First-principles data

With r²SCAN, we obtain for the (010) surface of BaF4 [P21/m] (ending in BaF4 over BaF4, from the bulk band edges) an electron affinity of 5.92 eV.
Calculations on the (010) surface of LaCuTeS [P21/c] (ending in La over Te, from the bulk band edges) with HSE yield an electron affinity of 2.41 eV.
Calculations on the (110) surface of LiNO3·3H2O [Cmcm] (ending in half a plane of Li over 2 O, from the bulk band edges) with HSE yield an electron affinity of 3.03 eV.
With HSE, we obtain for a (10-10)-oriented Dy3CuGeS7 surface [P6_3] (outermost layer S, subsurface S and Dy, from the bulk band edges) (remark: 4f levels left out) an electron affinity of 3.43 eV.
With HSE, we obtain for the (001) surface of La2Zn2O5 [Pnma] (ending in 2 O over 2 O, O and Zn, from the bulk band edges) an electron affinity of 1.78 eV.
Calculations on a (110)-oriented Mg2B24C surface [P-4n2] (outermost layer 2 B, subsurface 2 B and 2 B, from the bulk band edges) with HSE yield an electron affinity of 3.72 eV.
Calculations on the (100) surface of SrY2O4 [Cmcm] (ending in SrY2O4 over SrY2O4, from the bulk band edges) with HSE yield an electron affinity of 1.48 eV.
Calculations on the (110) face of strontium arsenide Sr5As4 [Cmce] (outermost layer a half layer of Sr, subsurface Sr and As, from the bulk band edges) with HSE yield an electron affinity of 1.98 eV.
With r2SCAN+rVV10, we obtain for a (001)-oriented ZnInGaTeSe3 surface [P1] (outermost layer a half layer of Ga, subsurface 2 Se, from the bulk band edges) an electron affinity of 4.73 eV.
With HSE, we obtain for a (001)-oriented alpha-ruthenium tetraphosphide surface [P2_1/c] (outermost layer a half layer of P, subsurface P, from the bulk band edges) an electron affinity of 4.15 eV.
Calculations on the (110) face of cesium tribromocuprate(II) [C222_1] (outermost layer Cs, subsurface Br, from the bulk band edges) with r2SCAN+rVV10 yield an electron affinity of 4.65 eV.
With HSE, we obtain for the (10-11) surface of RbYO2 [R-3m] (ending in half a plane of Rb over O, from the bulk band edges) an electron affinity of -1.42 eV.
Calculations on the (101) face of scheelite-type potassium tetraoxotechnetate(VII) (outermost layer K, subsurface O, from the bulk band edges) with HSE yield an electron affinity of 2.94 eV.
With HSE, we obtain for a (001)-oriented K3NS2O6·H2O surface [P-1] (outermost layer H, subsurface KO, from the bulk band edges) an electron affinity of 0.33 eV.
Experiment gives SnO2 (P42/mnm) an electron affinity of 4.8 eV. Calculations on a (001)-oriented stannic oxide surface [Pbcn] (outermost layer O, subsurface Sn, O, O, Sn, O, O and Sn, from the bulk band edges) with HSE yield an electron affinity of 6.03 eV.
With HSE, we obtain for the (100) surface of GdLuO3 [Pnma] (ending in 2 O over GdO, from the bulk band edges) an electron affinity of 0.42 eV.